host O atom near the interface of a-Al2O3 on a-InGaZnO4, 1.4 Å into the amorphous Al2O3 from interface 2, total charge +1, reaction: among the atoms of O-H, a step that breaks In-O, In-O, In-O, Zn-O, O-Al, O-H, Al-O and Al-O and forms In-O, In-O, In-O, O-Al, O-Al and O-H / r²SCAN + transition-state theory with a kT/h prefactor (remark: one path at one site in one model; a more direct path may be much lower; may include a change elsewhere in the stack; an end point may not be fully relaxed; the products have a lower arrangement; not checked against measurements) / log10 of the zero-point-corrected reverse rate per second (at 125 °C) 0.9 / log10 of the zero-point-corrected reverse rate per second (at 400 °C) 6.0
undercoordinated C atom with three Si neighbours near the interface of 4H-SiC/SiO2 on the polar faces of the 4H-SiC, 0.8 Å into the 4H-SiC from interface 2, the C face, (000-1), of 4H-SiC against SiO2, total charge 0, reaction: C-H + H2O → C-OH + H2 / RPBE + transition-state theory with a kT/h prefactor (remark: one path at one site in one model; not checked against measurements) / log10 of the zero-point-corrected reverse rate per second (at 125 °C) -35.2 / log10 of the zero-point-corrected reverse rate per second (at 400 °C) -15.3
an O vacancy near the interface of amorphous SiO2 on amorphous InGaZnO4, 5.9 Å into the amorphous SiO2 from interface 2, total charge 0, reaction: Si-Si + HF → Si-F + H-Si / HSE06 + transition-state theory with a kT/h prefactor (remark: one path at one site in one model; not checked against measurements) / log10 of the zero-point-corrected reverse rate per second (at 125 °C) -11.2 / log10 of the zero-point-corrected reverse rate per second (at 400 °C) -1.1
SiO2/Si(001), Si dangling bond (backed by three Si, a model of the Pb1 centre) near the interface, 0.6 Å into the Si from interface 2, total charge 0, reaction: Si-H + H2O → Si-OH + H2 / r²SCAN + transition-state theory with a kT/h prefactor (remark: one path at one site in one model; the products have a lower arrangement; not checked against measurements) / log10 of the zero-point-corrected reverse rate per second (at 125 °C) -6.0 / log10 of the zero-point-corrected reverse rate per second (at 400 °C) 1.9